Calculated properties

r²SCAN run on Ca2NiAl4Sn2 [I4/mmm] finished: real relative permittivity (n² − k²) at 633 nm = 18, imaginary dielectric function ε2(633 nm) = 22
r²SCAN run on Mg3IrIn3 [P63/mmc] finished: real relative permittivity (n² − k²) at 633 nm = -10, imaginary dielectric function ε2(633 nm) = 26
r²SCAN run on Hf2Se3 [C2/m] finished: real relative permittivity (n² − k²) at 633 nm = -0.61, imaginary dielectric function ε2(633 nm) = 4.9
r²SCAN run on IrNiPt2 [Cmmm] finished: real relative permittivity (n² − k²) at 633 nm = -22, imaginary dielectric function ε2(633 nm) = 26
r²SCAN run on InIr2SnSr [P4/nmm] finished: real relative permittivity (n² − k²) at 633 nm = -4.6, imaginary dielectric function ε2(633 nm) = 19
r2SCAN+rVV10 run on Sb3SrZn3 [R-3] finished: real relative permittivity (n² − k²) at 633 nm = 8.1, imaginary dielectric function ε2(633 nm) = 4.0
r2SCAN+rVV10 run on BiCu3 [P-3m1] finished: real relative permittivity (n² − k²) at 633 nm = -16, imaginary dielectric function ε2(633 nm) = 13
r²SCAN run on AgGaInZr [Pmmm] finished: real relative permittivity (n² − k²) at 633 nm = 7.0, imaginary dielectric function ε2(633 nm) = 21
r2SCAN+rVV10 run on Bi2Mg6Sn [Immm] finished: real relative permittivity (n² − k²) at 633 nm = 8.4, imaginary dielectric function ε2(633 nm) = 12
r²SCAN run on Au4Ba2Ge3Mg [P-4m2] finished: real relative permittivity (n² − k²) at 633 nm = 2.2, imaginary dielectric function ε2(633 nm) = 18
r2SCAN+rVV10 run on Ba2PtSb3 [Fmmm] finished: real relative permittivity (n² − k²) at 633 nm = 4.8, imaginary dielectric function ε2(633 nm) = 17
r²SCAN run on Y3Pd7Ga4 [C2/m] finished: real relative permittivity (n² − k²) at 633 nm = -4.1, imaginary dielectric function ε2(633 nm) = 18
r2SCAN+rVV10 run on 3R-NbSe2 finished: real relative permittivity (n² − k²) at 633 nm = 11, imaginary dielectric function ε2(633 nm) = 5.8
r²SCAN run on Ag4Au3Ga [Immm] finished: real relative permittivity (n² − k²) at 633 nm = -19, imaginary dielectric function ε2(633 nm) = 5.8
r²SCAN run on Cu5Si3Sr2 [Ibam] finished: real relative permittivity (n² − k²) at 633 nm = -8.0, imaginary dielectric function ε2(633 nm) = 13
r2SCAN+rVV10 run on CeTe [Pm-3m] finished: real relative permittivity (n² − k²) at 633 nm = 6.7, imaginary dielectric function ε2(633 nm) = 4.5
r²SCAN run on NiAu2Zn [P4mm] finished: real relative permittivity (n² − k²) at 633 nm = -7.3, imaginary dielectric function ε2(633 nm) = 15
r²SCAN run on LaMg9Rh3 [C2/m] finished: real relative permittivity (n² − k²) at 633 nm = -7.8, imaginary dielectric function ε2(633 nm) = 15
r²SCAN run on Au2Ga3Mg [Immm] finished: real relative permittivity (n² − k²) at 633 nm = -12, imaginary dielectric function ε2(633 nm) = 26
r²SCAN run on InIr4Se8 [F-43m] finished: real relative permittivity (n² − k²) at 633 nm = 11, imaginary dielectric function ε2(633 nm) = 11
r²SCAN run on Sc3CSb [Cmcm] finished: real relative permittivity (n² − k²) at 633 nm = 8.1, imaginary dielectric function ε2(633 nm) = 10
r²SCAN run on Ag4BaIn6 [P-6m2] finished: real relative permittivity (n² − k²) at 633 nm = -18, imaginary dielectric function ε2(633 nm) = 24
r²SCAN run on Ag3Al8Sr3 [Immm] finished: real relative permittivity (n² − k²) at 633 nm = -1.4, imaginary dielectric function ε2(633 nm) = 25
r²SCAN run on Mg4Rh3Pt [I4/mmm] finished: real relative permittivity (n² − k²) at 633 nm = -8.4, imaginary dielectric function ε2(633 nm) = 15